Cd1 O1 S1 Zn1 (space group Cc) by MACE-MPA-0+D3(BJ) (machine-learned potential) -> transverse acoustic velocity vT in polycrystalline form 2.065 km/s, ΘD (elastic) 267.2 K
Ti5Ag3 (space group P-4m2) by GGA-PBEsol -> transverse acoustic velocity vT in polycrystalline form 2.726 km/s, ΘD (elastic) 358.3 K
ordered Ge0.2Si0.8C (space group Imm2) by r²SCAN -> transverse acoustic velocity vT in polycrystalline form 7.131 km/s, ΘD (elastic) 1061 K
Cd1 Se1 Te5 Zn5 (space group Cm) by Stillinger-Weber (force field) -> transverse acoustic velocity vT in polycrystalline form 1.999 km/s, ΘD (elastic) 218.9 K
zinc tantalum niobium nitride (Zn4TaNbN6) (space group C2) by HISS -> transverse acoustic velocity vT in polycrystalline form 3.115 km/s, ΘD (elastic) 451.0 K
cesium rubidium silver phosphide (Cs3RbAg2P2) (space group Pm) by GGA-PBEsol -> transverse acoustic velocity vT in polycrystalline form 1.284 km/s, ΘD (elastic) 134.2 K
KSnH (space group Ama2) by GGA-PBEsol -> transverse acoustic velocity vT in polycrystalline form 1.674 km/s, ΘD (elastic) 185.4 K
YSc3In2N6 (space group P2/m) by GGA-PBEsol -> transverse acoustic velocity vT in polycrystalline form 4.480 km/s, ΘD (elastic) 642.8 K